{"compound": "Na2TaAsO6", "space_group": "R-3", "method": "GGA-PBEsol", "mean electron mass [m_e]": 0.44}
{"compound": "cubic SrSnO3", "space_group": "Pm-3m", "method": "revTPSS", "mean electron mass [m_e]": 0.18}
{"compound": "Zr2Se3S", "system": "sheet", "method": "GFN1-xTB (tight binding)", "remark": "doubtful", "mean electron mass [m_e]": 1.09}
{"compound": "Mg3HgO4", "space_group": "Cmmm", "method": "PBE+D3(BJ)", "mean electron mass [m_e]": 0.22}
{"compound": "BaSrSnZrO6", "space_group": "Pmmm", "method": "r²SCAN", "mean electron mass [m_e]": 0.40}
{"compound": "AlB3N4", "space_group": "Pm", "system": "+5.4% shear strain between [100] and [010]", "method": "GFN1-xTB (tight binding)", "mean electron mass [m_e]": 0.59}
{"compound": "wurtzite CdTe", "space_group": "P6_3mc", "system": "-3% biaxial strain in the (0001) plane, other dimensions held", "expt.": "unstrained CdTe (F-43m): electron mass = 0.1 m_e (298 K)", "method": "GGA-PBEsol", "mean electron mass [m_e]": 0.07}
{"compound": "Sr2PbHf3O9", "space_group": "P4/mmm", "system": "at 4 GPa", "method": "GGA-PBE", "mean electron mass [m_e]": 0.83}
{"compound": "W2MoO9", "space_group": "Cmmm", "method": "GGA-PBE", "remark": "doubtful: the gap is so narrow that the bands may be inverted", "mean electron mass [m_e]": 0.23}
{"compound": "BaSrZrTiO6", "space_group": "Pmm2", "system": "-2.4% uniaxial strain along [001]", "method": "LAK", "mean electron mass [m_e]": 0.68}
{"compound": "Pb3HgSe4", "space_group": "R-3m", "method": "GGA-PBEsol", "remark": "doubtful: the gap is so narrow that the bands may be inverted", "mean electron mass [m_e]": 0.18}
{"compound": "15R-SiC", "space_group": "R3m", "system": "+1% uniaxial strain along [0001], other dimensions held", "expt.": "unstrained SiC (15R, R3m): electron mass = 1 m_e", "method": "GGA-PBEsol", "mean electron mass [m_e]": 0.35}
{"compound": "Cd2I3Cl", "space_group": "R-3m", "system": "+0.8% biaxial strain in the (0001) plane", "method": "PBEsol+D3(BJ)", "mean electron mass [m_e]": 0.45}
{"compound": "TaNbO5", "space_group": "P2_1/m", "system": "+3.38% shear strain between [100] and [010]", "method": "GGA-PBEsol", "mean electron mass [m_e]": 0.57}
{"compound": "cubic perovskite CaZrO3", "method": "GGA-PBE", "mean electron mass [m_e]": 0.53}
{"compound": "ScSb3Se4Te2", "space_group": "R3m", "system": "+1% uniaxial strain along [0001]", "method": "LDA", "remark": "doubtful: the gap is so narrow that the bands may be inverted", "mean electron mass [m_e]": 0.14}
{"compound": "GeSb2SeTe3", "system": "2D sheet, +0.5% uniaxial strain along a shortest lattice vector", "method": "GLLB-SC", "mean electron mass [m_e]": 0.12}
{"compound": "AlGaP2", "space_group": "P-4m2", "system": "-3% biaxial strain in the (001) plane", "method": "GGA-PBEsol", "mean electron mass [m_e]": 0.36}
{"compound": "SnO", "system": "sheet", "method": "r²SCAN", "mean electron mass [m_e]": 0.97}
{"compound": "tausonite (SrTiO3)", "system": "+0.75% biaxial strain in the (001) plane", "expt.": "SrTiO3 (Pm-3m): electron mass = 1.3 m_e (density-of-states, degenerate n-type, Schottky barrier tunnelling)", "method": "r²SCAN", "mean electron mass [m_e]": 0.62}
{"compound": "ScTaO4", "space_group": "Pmn2_1", "method": "LDA", "mean electron mass [m_e]": 0.86}
{"compound": "Lu2TaNbO8", "space_group": "P2", "method": "WC", "mean electron mass [m_e]": 3.78}
{"compound": "Ca4CSeI2", "space_group": "C2/m", "method": "r²SCAN", "mean electron mass [m_e]": 0.52}
{"compound": "HfSnGe2O8", "space_group": "I-4", "method": "PW91", "mean electron mass [m_e]": 0.29}